ZnCd2TeO6 (#146) was studied in r2SCAN+rVV10, where its effective hole mass mh* along the direction of largest mass equals 7.88 m0, its separation ΔE between the top valence band and the next lower band at the hole band edge equals 0.11 eV, its smallest vertical gap to the next band up among states near the conduction band edge equals 4.12 eV, its minimum splitting between the top two valence bands near the VBM equals 0.00 eV, its magnitude of the exchange splitting of the conduction band edge equals 0.00 eV and its magnitude of the exchange splitting of the valence band edge equals 0.00 eV.